r²SCAN predicts that MgCu2-type LuAl₂ has a density of states N(E) averaged over approximately EF ± 0.2 eV of 0.561 states/eV per atom, a VRH shear modulus G of 71.77 GPa, a VRH-averaged elastic modulus E of 170.6 GPa, a C11 of 202.2 GPa, a C12 of 35.85 GPa and a C44 of 65.03 GPa.
r²SCAN gives rock-salt VC [Fm3̄m, #225] ((001) biaxial strain, ε = -1.6%) a density of states N(E) averaged over approximately EF ± 0.2 eV of 0.521 states/eV per atom, an average band velocity magnitude at EF of 5.002 10⁵ m/s, an E(ε) − E(0) of 11.26 meV/atom and a direction-averaged in-plane stress σip (positive for tension) of -12.98 GPa.